crystal & theory & remark & result & experimental value \\
\hline
R3m GeTe(11-20) on F-43m ZnTe(110) & r²SCAN+rVV10 with HSE06 band edges & this method missed its lab check & valence-band edge of GeTe above that of ZnTe 0.66 eV & - \\
Pnma LaCrO3(110) on P42/m La2Pd2O5(110) & r²SCAN+rVV10 with HSE06 band edges & - & valence-band edge of LaCrO$_3$ above that of La$_2$Pd$_2$O$_5$ -0.30 eV; conduction-band edge of LaCrO$_3$ above that of La$_2$Pd$_2$O$_5$ 1.24 eV & - \\
LiNbO$_2$ (0001) (P6$_3$/mmc)/SrCaSn (001) (Pnma) interface & r²SCAN+rVV10 with HSE06 band edges & this method missed its lab check & valence-band edge of LiNbO$_2$ above that of SrCaSn -0.60 eV; conduction-band edge of LiNbO$_2$ above that of SrCaSn 1.15 eV & - \\
InGaAs$_2$ (001) (P$\bar{4}$m2) [zincblende (100)]/ZnSnP$_2$ (100) (I$\bar{4}$2d) interface, lattice match 2 & r²SCAN+rVV10 with dielectric-dependent hybrid r²SCAN band edges & not checked against measurements & valence-band edge of InGaAs$_2$ above that of ZnSnP$_2$ 0.34 eV; conduction-band edge of InGaAs$_2$ above that of ZnSnP$_2$ -0.85 eV & - \\
C (110) (Fd$\bar{3}$m)/ZrS$_3$ (001) (P2$_1$/m) interface & r²SCAN+rVV10 with HSE06 band edges & - & valence-band edge of C above that of ZrS$_3$ -0.27 eV; conduction-band edge of C above that of ZrS$_3$ 3.07 eV & - \\
ScF$_3$ (110) (Pm$\bar{3}$m)/SiO$_2$ (100) (P4$_1$2$_1$2) interface & r²SCAN+rVV10 with HSE06 band edges & - & valence-band edge of ScF$_3$ above that of SiO$_2$ -1.69 eV; conduction-band edge of ScF$_3$ above that of SiO$_2$ -0.46 eV & - \\
HgF$_2$ (100) (Fm$\bar{3}$m)/PtAs$_2$ (100) (Pa$\bar{3}$) interface & r²SCAN+rVV10 with HSE06 band edges & - & valence-band edge of HgF$_2$ above that of PtAs$_2$ -1.74 eV; conduction-band edge of HgF$_2$ above that of PtAs$_2$ 0.10 eV & - \\
AlInAs$_2$ (001) (P$\bar{4}$m2) [zincblende (100)]/MgGeAs$_2$ (001) (I$\bar{4}$2d) interface & r²SCAN+rVV10 with HSE06 band edges & not checked against measurements & valence-band edge of AlInAs$_2$ above that of MgGeAs$_2$ 0.00 eV; conduction-band edge of AlInAs$_2$ above that of MgGeAs$_2$ -0.11 eV & - \\
R3m GeTe(11-20) on F-43m AlSb(110) & r²SCAN+rVV10 with HSE06 band edges & this method missed its lab check & valence-band edge of GeTe above that of AlSb 0.41 eV & - \\
F-43m CuBr(100) on Fd-3m C(100) & r²SCAN+rVV10 with HSE06 band edges & - & valence-band edge of CuBr above that of C 0.68 eV; conduction-band edge of CuBr above that of C -2.44 eV & - \\
Fd-3m ZnAl2O4(100) on R-3m NaInSe2(10-14) & r²SCAN+rVV10 with HSE06 band edges & this method missed its lab check & valence-band edge of ZnAl$_2$O$_4$ above that of NaInSe$_2$ -1.75 eV & - \\
ZnSnSb$_2$ (101) (I$\bar{4}$2d)/AgGaTe$_2$ (101) (I$\bar{4}$2d) interface, lattice match 2 & r²SCAN+rVV10 with HSE06 band edges & this method missed its lab check & valence-band edge of ZnSnSb$_2$ above that of AgGaTe$_2$ 0.36 eV; conduction-band edge of ZnSnSb$_2$ above that of AgGaTe$_2$ -0.34 eV & - \\
AlInP$_2$ (001) (P$\bar{4}$m2) [zincblende (100)]/ZnSnAs$_2$ (100) (I$\bar{4}$2d) interface, lattice match 4 & r²SCAN+rVV10 & not checked against measurements & valence-band edge of AlInP$_2$ above that of ZnSnAs$_2$ -0.74 eV; conduction-band edge of AlInP$_2$ above that of ZnSnAs$_2$ 0.79 eV & - \\
AlGaAs$_2$ (001) (P$\bar{4}$m2) [zincblende (100)]/ZnSnAs$_2$ (100) (I$\bar{4}$2d) interface, lattice match 4 & r²SCAN+rVV10 with dielectric-dependent hybrid r²SCAN band edges & not checked against measurements & valence-band edge of AlGaAs$_2$ above that of ZnSnAs$_2$ -0.47 eV; conduction-band edge of AlGaAs$_2$ above that of ZnSnAs$_2$ 0.76 eV & - \\
InAs (100) (F$\bar{4}$3m)/ZnSnSb$_2$ (100) (I$\bar{4}$2d) interface, lattice match 3 & r²SCAN+rVV10 with dielectric-dependent hybrid r²SCAN band edges & not checked against measurements & valence-band edge of InAs above that of ZnSnSb$_2$ -0.57 eV; conduction-band edge of InAs above that of ZnSnSb$_2$ -0.61 eV & - \\
Sb$_2$TeSe$_2$ (0001) (R3m)/BaCu$_2$S$_2$ (101) (Pnma) interface & r²SCAN+rVV10 with HSE06 band edges & - & valence-band edge of Sb$_2$TeSe$_2$ above that of BaCu$_2$S$_2$ -0.38 eV; conduction-band edge of Sb$_2$TeSe$_2$ above that of BaCu$_2$S$_2$ -2.08 eV & - \\
MgGeP$_2$ (001) (I$\bar{4}$2d)/ZnGeAs$_2$ (100) (I$\bar{4}$2d) interface & r²SCAN+rVV10 with dielectric-dependent hybrid r²SCAN band edges & not checked against measurements & valence-band edge of MgGeP$_2$ above that of ZnGeAs$_2$ -0.77 eV; conduction-band edge of MgGeP$_2$ above that of ZnGeAs$_2$ 0.52 eV & - \\
P3121 GeO2(10-10) on P63/mmc MoSe2(0001) & r²SCAN+rVV10 with HSE06 band edges & - & valence-band edge of GeO$_2$ above that of MoSe$_2$ -4.21 eV; conduction-band edge of GeO$_2$ above that of MoSe$_2$ -0.17 eV & - \\
CsPbF$_3$ (100) (Pm$\bar{3}$m)/SrSe (100) (Fm$\bar{3}$m) interface & r²SCAN+rVV10 with HSE06 band edges & - & valence-band edge of CsPbF$_3$ above that of SrSe -0.82 eV; conduction-band edge of CsPbF$_3$ above that of SrSe -1.17 eV & - \\
InAs (100) (F$\bar{4}$3m)/MgGeAs$_2$ (001) (I$\bar{4}$2d) interface & r²SCAN+rVV10 with dielectric-dependent hybrid r²SCAN band edges & not checked against measurements & valence-band edge of InAs above that of MgGeAs$_2$ 0.28 eV & - \\
ZnAs (010) (Pbca)/SrCN$_2$ (01$\bar{1}$2) (R$\bar{3}$m) interface & r²SCAN+rVV10 with HSE06 band edges & - & valence-band edge of ZnAs above that of SrCN$_2$ 1.37 eV; conduction-band edge of ZnAs above that of SrCN$_2$ -2.13 eV & - \\
CaCd$_2$As$_2$ (0001) (P$\bar{3}$m1)/MgB$_4$ (100) (Pnma) interface & r²SCAN+rVV10 with HSE06 band edges & - & valence-band edge of CaCd$_2$As$_2$ above that of MgB$_4$ -0.86 eV; conduction-band edge of CaCd$_2$As$_2$ above that of MgB$_4$ -0.62 eV & - \\
Bi$_2$Te$_3$ (0001) (R$\bar{3}$m)/YNbO$_4$ (010) (C2/c) interface & r²SCAN+rVV10 with HSE06 band edges & - & valence-band edge of Bi$_2$Te$_3$ above that of YNbO$_4$ 3.03 eV; conduction-band edge of Bi$_2$Te$_3$ above that of YNbO$_4$ -2.07 eV & - \\
BaSrTi$_2$O$_6$ (100) (I4mm) [perovskite (110)]/Bi$_2$Al$_4$O$_9$ (010) (Pbam) interface & r²SCAN+rVV10 with HSE06 band edges & - & valence-band edge of BaSrTi$_2$O$_6$ above that of Bi$_2$Al$_4$O$_9$ -0.96 eV; conduction-band edge of BaSrTi$_2$O$_6$ above that of Bi$_2$Al$_4$O$_9$ -1.46 eV & - \\
GaN (111)A (F$\bar{4}$3m)/SiC (111)B (F$\bar{4}$3m) interface, lattice match 3 & r²SCAN+rVV10 & not checked against measurements & valence-band edge of GaN above that of SiC -0.07 eV; conduction-band edge of GaN above that of SiC 0.39 eV & the interface of SiC with GaN: valence band offset 1.02 eV (in size, on 6H-SiC, type-II), conduction band offset 0.62 eV (in size, on 6H-SiC, type-II) \\
BaZrN$_2$ (001) (P4/nmm)/ZnSb (010) (Pbca) interface & r²SCAN+rVV10 with HSE06 band edges & - & valence-band edge of BaZrN$_2$ above that of ZnSb 0.11 eV; conduction-band edge of BaZrN$_2$ above that of ZnSb 1.52 eV & - \\
R-3 BaSnF6(10-10) on Pbca ZnAs(100) & r²SCAN+rVV10 with HSE06 band edges & - & valence-band edge of BaSnF$_6$ above that of ZnAs -6.57 eV; conduction-band edge of BaSnF$_6$ above that of ZnAs 0.27 eV & - \\
ZnAl$_2$O$_4$ (111) (Fd$\bar{3}$m)/GeO$_2$ (10$\bar{1}$0) (P3$_1$21) interface & r²SCAN+rVV10 with HSE06 band edges & - & valence-band edge of ZnAl$_2$O$_4$ above that of GeO$_2$ 0.86 eV; conduction-band edge of ZnAl$_2$O$_4$ above that of GeO$_2$ 1.47 eV & - \\
P-4m2 InGaSb2(001) [zincblende (100)] on Pnma MgB4(101) & r²SCAN+rVV10 with HSE06 band edges & this method missed its lab check & valence-band edge of InGaSb$_2$ above that of MgB$_4$ 0.02 eV; conduction-band edge of InGaSb$_2$ above that of MgB$_4$ -0.55 eV & - \\
BaTe$_2$ (101) (I4/mcm)/BaWO$_4$ (001) (I4$_1$/a) interface & r²SCAN+rVV10 with HSE06 band edges & - & valence-band edge of BaTe$_2$ above that of BaWO$_4$ 3.95 eV; conduction-band edge of BaTe$_2$ above that of BaWO$_4$ -1.21 eV & - \\
P-3m1 Tm2O2S(0001) on F-43m GaN(111)A & r²SCAN+rVV10 with HSE06 band edges & 4f levels left out & valence-band edge of Tm$_2$O$_2$S above that of GaN 0.90 eV; conduction-band edge of Tm$_2$O$_2$S above that of GaN 2.03 eV & - \\
BAsO$_4$ (100) (I$\bar{4}$)/BeO (10$\bar{1}$0) (P6$_3$mc) interface & r²SCAN+rVV10 with HSE06 band edges & - & valence-band edge of BAsO$_4$ above that of BeO -3.75 eV; conduction-band edge of BAsO$_4$ above that of BeO -6.60 eV & - \\